DFT results

LAK on r²SCAN geometries predicts that an In atom (bonded to 5 O; 2.75 Å from the defect) at an O vacancy holding two H (charge +2; as one H on metal and a hydroxyl; the missing O was bonded to 3 In and 1 Zn; nearest metals Zn at 1.9 Å, In at 2.2 Å, In at 2.2 Å, In at 2.7 Å and Zn at 3.3 Å) in indium zinc oxide (amorphous, 1 In per 1 Zn) (remark: such values missed their lab check, which had only other elements; a learned potential made the glass; the structure isn't a minimum in HSE06) has a C_Q (e²qQ/h) of ¹¹⁵In of 290 MHz.
LAK on r²SCAN geometries gives an In atom (bonded to 5 O; 3.10 Å from the defect) at interstitial H (charge +1; as a hydroxyl; nearest metals Zn at 2.5 Å, In at 2.6 Å, In at 2.9 Å, In at 3.1 Å and Ga at 3.2 Å) in amorphous 4:2:3 indium-gallium-zinc oxide (remark: such values missed their lab check, which had only other elements; a learned potential made the glass) a C_Q (e²qQ/h) of ¹¹⁵In of -325 MHz.
LAK on r²SCAN geometries gives an In atom (bonded to 6 O; to 5 O without the defect; 2.53 Å from the defect) at interstitial H (charge -1; as a hydroxyl; nearest metals In at 2.4 Å, In at 2.5 Å, Zn at 2.6 Å, Zn at 2.8 Å and Ga at 3.1 Å) in low-density amorphous structure of InGaZnO4 at 5.24 grams per cubic centimetre (remark: such values missed their lab check, which had only other elements; a learned potential made the glass; metals trap two of the electrons, and in HSE06 such forms are almost never as stable as charge +1; includes a lasting rearrangement of the glass) a C_Q (e²qQ/h) of ¹¹⁵In of -193 MHz.
LAK on r²SCAN geometries gives an In atom (with a share of the trapped electrons; neighbours O at 2.13, 2.21, 2.25, 2.37 and 2.45 Å; nearest metal Ga at 2.59 Å; 3.74 Å from the defect) at interstitial H (charge -1; as a hydroxyl; nearest metals Zn at 2.3 Å, Zn at 2.4 Å, Ga at 2.7 Å, Zn at 2.7 Å and Ga at 2.7 Å) in amorphous 2:2:1 indium-gallium-zinc oxide (remark: such values missed their lab check, which had only other elements; a learned potential made the glass; the structure isn't a minimum in HSE06; metals trap two of the electrons, and in HSE06 such forms are almost never as stable as charge +1) a C_Q (e²qQ/h) of ¹¹⁵In of 293 MHz and a quadrupolar asymmetry of 0.72.
LAK on r²SCAN geometries predicts that an In atom (bonded to 5 O; 3.34 Å from the defect) at an O vacancy holding one H (charge -1; as H on metal; the missing O was bonded to 4 In; nearest metals In at 1.7 Å, In at 1.9 Å, In at 2.2 Å, In at 3.1 Å and In at 3.7 Å) in amorphous In-Ga-Zn oxide (In:Ga:Zn = 10:1:1) (remark: such values missed their lab check, which had only other elements; a learned potential made the glass; it may ionize in a larger cell; metals trap two of the electrons, and in HSE06 such forms are almost never as stable as charge +1) has a C_Q (e²qQ/h) of ¹¹⁵In of -210 MHz.
LAK on r²SCAN geometries predicts that an In atom (bonded to 5 O; to 6 O without the defect; 3.22 Å from the defect) at interstitial H (charge -1; as H on metal; nearest metals In at 1.8 Å, In at 2.3 Å, In at 2.5 Å, In at 2.5 Å and In at 3.2 Å) in In2O3 (amorphous) (remark: such values missed their lab check, which had only other elements; a learned potential made the glass; usually not the lowest form at this charge) has a C_Q (e²qQ/h) of ¹¹⁵In of 191 MHz.
LAK on r²SCAN geometries predicts that an In atom (bonded to 5 O; 3.50 Å from the defect) at an O vacancy (charge +2; the missing O was bonded to 2 In, 1 Ga and 1 Zn; nearest metals In at 2.1 Å, Zn at 2.4 Å, Ga at 2.4 Å, In at 2.7 Å and In at 3.5 Å) in amorphous In-Ga-Zn oxide (In:Ga:Zn = 2:1:1) (remark: such values missed their lab check, which had only other elements; a learned potential made the glass; the structure isn't a minimum in HSE06) has a C_Q (e²qQ/h) of ¹¹⁵In of -312 MHz.
r2SCAN predicts that an In atom (bonded to 6 O at 2.10 to 2.36 Å) in amorphous 3:1:1 indium-gallium-zinc oxide (defect-free, quenched sample 4) (remark: such values missed their lab check, which had only other elements; a learned potential made the glass) has a C_Q (e²qQ/h) of ¹¹⁵In of -203 MHz and a quadrupolar asymmetry of 0.71.
HSE06 on r²SCAN geometries predicts that an In atom (with a share of the trapped electrons; neighbours O at 2.18, 2.20, 2.28 and 2.43 Å; nearest metal Zn at 2.93 Å; 1.95 Å from the defect) at an O vacancy (charge 0; the missing O was bonded to 1 In and 3 Zn; nearest metals In at 1.9 Å, Zn at 2.0 Å, Zn at 2.5 Å, Zn at 2.6 Å and Zn at 3.3 Å) in indium zinc oxide (amorphous, 1 In per 2 Zn) (remark: such values missed their lab check, which had only other elements; a learned potential made the glass; the structure isn't a minimum in HSE06; includes a lasting rearrangement of the glass) has a C_Q (e²qQ/h) of ¹¹⁵In of -283 MHz and a quadrupolar asymmetry of 0.77.
HSE06 on r²SCAN geometries gives an In atom (bonded to 5 O at 2.03 to 2.27 Å) in amorphous In-Zn oxide (In:Zn = 1:5) (defect-free, quenched sample 1) (remark: such values missed their lab check, which had only other elements; a learned potential made the glass) a C_Q (e²qQ/h) of ¹¹⁵In of -341 MHz.
r2SCAN gives an In atom (bonded to 6 O at 2.10 to 2.53 Å) in amorphous In-Ga-Zn oxide (In:Ga:Zn = 5:1:6) (defect-free, quenched sample 3) (remark: such values missed their lab check, which had only other elements; a learned potential made the glass) a C_Q (e²qQ/h) of ¹¹⁵In of 303 MHz and a quadrupolar asymmetry of 0.27.
LAK on r²SCAN geometries gives an In atom (bonded to 5 O; 2.57 Å from the defect) at interstitial H (charge -1; as a hydroxyl; nearest metals Ga at 2.5 Å, In at 2.6 Å, Ga at 2.8 Å, In at 3.2 Å and In at 3.3 Å) in amorphous In-Ga oxide (In:Ga = 1:1) (remark: such values missed their lab check, which had only other elements; a learned potential made the glass; metals trap two of the electrons, and in HSE06 such forms are almost never as stable as charge +1) a C_Q (e²qQ/h) of ¹¹⁵In of -144 MHz.
r2SCAN gives an In atom (bonded to 5 O; to 6 O without the defect; 2.77 Å from the defect) at an O vacancy (charge +2; the missing O was bonded to 3 In and 1 Ga; nearest metals Ga at 1.6 Å, In at 2.1 Å, In at 2.5 Å, In at 2.8 Å and In at 3.3 Å) in amorphous 4:1:1 indium-gallium-zinc oxide (remark: such values missed their lab check, which had only other elements; a learned potential made the glass) a C_Q (e²qQ/h) of ¹¹⁵In of -123 MHz and a quadrupolar asymmetry of 0.59.
r2SCAN predicts that an In atom (neighbours O at 2.14, 2.19, 2.21 and 2.27 Å; H at 1.84 Å; nearest metal Ga at 3.13 Å; 1.84 Å from the defect) at an O vacancy holding one H (charge +1; as H on metal; the missing O was bonded to 2 In, 1 Ga and 1 Zn; nearest metals In at 2.1 Å, In at 2.3 Å, Ga at 2.3 Å, Zn at 3.0 Å and Zn at 3.4 Å) in amorphous 2:1:3 indium-gallium-zinc oxide (remark: such values missed their lab check, which had only other elements; a learned potential made the glass) has a C_Q (e²qQ/h) of ¹¹⁵In of 258 MHz and a quadrupolar asymmetry of 0.43.
HSE06 on r²SCAN geometries predicts that an In atom (bonded to 5 O at 1.99 to 2.24 Å) in amorphous 3:1:2 indium-gallium-zinc oxide (defect-free, quenched sample 1) (remark: such values missed their lab check, which had only other elements; a learned potential made the glass) has a C_Q (e²qQ/h) of ¹¹⁵In of -286 MHz.
HSE06 on r²SCAN geometries predicts that an In atom (bonded to 4 O; to 5 O without the defect; 2.48 Å from the defect) at an O vacancy holding one H (charge +1; as H on metal; the missing O was bonded to 2 In and 1 Ga; nearest metals Ga at 1.8 Å, In at 2.6 Å, In at 2.6 Å, Ga at 2.9 Å and In at 3.6 Å) in amorphous In-Ga oxide (In:Ga = 3:1) (remark: such values missed their lab check, which had only other elements; a learned potential made the glass) has a C_Q (e²qQ/h) of ¹¹⁵In of 258 MHz.
HSE06 on r²SCAN geometries predicts that an In atom (with a share of the trapped electrons; neighbours O at 2.17, 2.22, 2.35 and 2.37 Å; nearest metal Ga at 2.65 Å; 4.55 Å from the defect) at interstitial H (charge -1; as a hydroxyl; nearest metals Ga at 2.3 Å, Zn at 2.3 Å, In at 2.6 Å, Ga at 2.8 Å and Ga at 3.0 Å) in amorphous In-Ga-Zn oxide (In:Ga:Zn = 1:2:1) (remark: such values missed their lab check, which had only other elements; a learned potential made the glass; it may ionize in a larger cell; metals trap two of the electrons, and in HSE06 such forms are almost never as stable as charge +1) has a C_Q (e²qQ/h) of ¹¹⁵In of -400 MHz and a quadrupolar asymmetry of 0.26.
HSE06 on r²SCAN geometries gives an In atom (bonded to 5 O; 2.65 Å from the defect) at interstitial H (charge +1; as a hydroxyl; nearest metals In at 2.5 Å, In at 2.7 Å, In at 2.8 Å, Zn at 2.8 Å and In at 2.9 Å) in amorphous 2:1:2 indium-gallium-zinc oxide (remark: such values missed their lab check, which had only other elements; a learned potential made the glass; includes a lasting rearrangement of the glass) a C_Q (e²qQ/h) of ¹¹⁵In of -252 MHz.
r2SCAN predicts that an In atom (bonded to 6 O; 3.80 Å from the defect) at an O vacancy (charge +2; the missing O was bonded to 1 In and 2 Zn; nearest metals In at 2.4 Å, Zn at 2.4 Å, Zn at 2.7 Å, In at 3.6 Å and In at 3.7 Å) in amorphous In-Zn oxide (In:Zn = 5:1) (remark: such values missed their lab check, which had only other elements; a learned potential made the glass) has a C_Q (e²qQ/h) of ¹¹⁵In of -306 MHz and a quadrupolar asymmetry of 0.36.